DFT results

At the GGA-PBEsol level, rock-salt lanthanum arsenide (biaxially strained by -2% in the (001) plane) (remark: doubtful) shows an average DOS within approximately ±0.2 eV of the Fermi level of 0.127 states/eV per atom.

At the GGA-PBEsol level, RuNbN2 (space group P4/mmm) shows an average DOS within approximately ±0.2 eV of the Fermi level of 0.553 states/eV per atom and an average band velocity magnitude at E_F of 3.939 10⁵ m/s.

At the AM05 level, RuAgCuIn (space group Pmmm) shows an average DOS within approximately ±0.2 eV of the Fermi level of 0.736 states/eV per atom and an average band velocity magnitude at E_F of 3.346 10⁵ m/s.

According to GGA-PBE, SnGe (space group Fm-3m) has an average DOS within approximately ±0.2 eV of the Fermi level of 0.556 states/eV per atom and an average band velocity magnitude at E_F of 13.14 10⁵ m/s.